Compound & Theory & Remark & log₁₀ of the upper-bound high-pressure-limit rate coefficient in s⁻¹ at 200 °C & log₁₀ of the upper-bound high-pressure-limit rate coefficient in s⁻¹ at 300 °C & log₁₀ of the upper-bound high-pressure-limit rate coefficient in s⁻¹ at 400 °C \\
\hline
gas-phase reaction [Ga(NHtBu)3]2 → 2 Ga(NHtBu)3 & a collision-limit estimate on ωB97M(2)//PBE0-D3(BJ) & not checked against measurements & 4.3 & 7.4 & 9.6 \\
gas-phase reaction BiMe2 → BiMe + Me & a collision-limit estimate on PBE0-D3(BJ) & not checked against measurements & -1.2 & 2.0 & 4.2 \\